Computed values

In the lab, SnSe (Pnma) shows a refractive index of 3.8 (at 589 nm). Calculations on alpha-SnSe with DD-RSH-CAM yield a threshold energy for strong absorption (10 per micrometer) of 1.619 eV, a reflectivity R(λ = 589 nm) of 47.52 %, a RI at 589 nm of 4.911, an extinction coefficient κ (λ = 589 nm) of 1.577, a RI at 193 nm of 1.010 and an extinction coefficient κ (λ = 193 nm) of 2.334.